DFT results

tetragonal CaMg2InO (P4/mmm, No. 123) was studied in PBEsol+D3(BJ), where its DOS within ~0.4 eV of E_F equals 0.316 states/eV per atom.
SrRhNiBi2 (P4/nmm) was studied in TPSS, where its DOS within ~0.4 eV of E_F equals 0.665 states/eV per atom.
Within LDA, cubic TaW2 (Fd-3m, No. 227) is found to have a DOS within ~0.4 eV of E_F of 0.921 states/eV per atom.
Within rev-vdW-DF2, trigonal ReWTe4 (P-3m1, No. 164) ((2+2) SL) is found to have a DOS within ~0.4 eV of E_F of 0.497 states/eV per atom, a spin polarisation near the Fermi level of 13.37 % and a maximum atom-resolved spin moment of 0.610 Bohr magnetons.
tetragonal MnCoFe2 (P4/mmm, No. 123) ((3+3) SL) was studied in r2SCAN, where its DOS within ~0.4 eV of E_F equals 0.566 states/eV per atom, its spin polarisation near the Fermi level equals 31.19 % and its maximum atom-resolved spin moment equals 2.952 Bohr magnetons.
Within r2SCAN, tetragonal Gd2MoO2 (I4/mmm, No. 139) is found to have a DOS within ~0.4 eV of E_F of 0.322 states/eV per atom, a spin polarisation near the Fermi level of -39.83 % and a maximum atom-resolved spin moment of 6.779 Bohr magnetons.
hexagonal Sc2ZrO (P63/mmc, No. 194) was studied in PBEsol, where its DOS within ~0.4 eV of E_F equals 0.884 states/eV per atom.
tetragonal ScAuCd (P4/mmm, No. 123) was studied in WC, where its DOS within ~0.4 eV of E_F equals 0.550 states/eV per atom.
Within r2SCAN, orthorhombic CoCuF4 (Cmmm, No. 65) ((1+1) SL) is found to have a DOS within ~0.4 eV of E_F of 0.295 states/eV per atom, a spin polarisation near the Fermi level of -99.95 % and a maximum atom-resolved spin moment of 2.824 Bohr magnetons.
Mo4Co2CuNi (Pmm2) (1 + 1 superlattice) was studied in PBEsol, where its DOS within ~0.4 eV of E_F equals 0.832 states/eV per atom.
Within LDA, tetragonal Ag2AlFeS4 (I-4, No. 82) is found to have a DOS within ~0.4 eV of E_F of 0.470 states/eV per atom, a spin polarisation near the Fermi level of -8.35 % and a maximum atom-resolved spin moment of 3.158 Bohr magnetons.
orthorhombic CoPdSi2 (Pmn21, No. 31) ((2+2) SL) was studied in AM05, where its DOS within ~0.4 eV of E_F equals 0.344 states/eV per atom.
Ti (P6/mmm) was studied in r2SCAN, where its DOS within ~0.4 eV of E_F equals 1.022 states/eV per atom.
Within PBEsol, monoclinic Ir4In3Pb3 (P2/m, No. 10) ((1+1) SL) is found to have a DOS within ~0.4 eV of E_F of 0.444 states/eV per atom, a VRH shear modulus G of 35.95 GPa, a Hill-averaged Young's modulus of 98.83 GPa, a ν_VRH of 0.375, a longitudinal wave speed c_L in a polycrystal of 3.566 km/s and a speed of sound (shear waves, polycrystal) of 1.596 km/s.
Within rMS-RPBEl, trigonal LaScPd2Ga2 (P-3m1, No. 164) is found to have a DOS within ~0.4 eV of E_F of 0.692 states/eV per atom.
tetragonal Sr2Ag2Pd2ZnGe3 (P-4m2, No. 115) ((1+1) SL) was studied in PBEsol, where its DOS within ~0.4 eV of E_F equals 0.438 states/eV per atom.
γ′-TaCo3 was studied in LDA, where its DOS within ~0.4 eV of E_F equals 1.152 states/eV per atom.
Within r2SCAN, cubic Mo6RhGa (Pm-3, No. 200) is found to have a DOS within ~0.4 eV of E_F of 0.877 states/eV per atom.
tetragonal BaSrMg4Cu2In2 (P4mm, No. 99) ((2+2) SL) was studied in vdW-DF2, where its DOS within ~0.4 eV of E_F equals 0.667 states/eV per atom.
Within WC, orthorhombic ZrTiS2 (Pmma, No. 51) ((1+1) SL) is found to have a DOS within ~0.4 eV of E_F of 0.540 states/eV per atom.
Within HSE06, orthorhombic BaSrCuO3 (Pmmn, No. 59) ((2+2) SL) is found to have a DOS within ~0.4 eV of E_F of 0.106 states/eV per atom and a spin polarisation near the Fermi level of 25.58 %.
Within HSE06+D3(BJ), monoclinic ZrSnS2TeSe (Pm, No. 6) ((1+1) SL) is found to have a DOS within ~0.4 eV of E_F of 0.143 states/eV per atom.
Within LDA, CaPt2Sb2 (P4/nmm) is found to have a DOS within ~0.4 eV of E_F of 0.460 states/eV per atom.
Within rVV10, NbSe2 (R-3m) is found to have a DOS within ~0.4 eV of E_F of 0.568 states/eV per atom.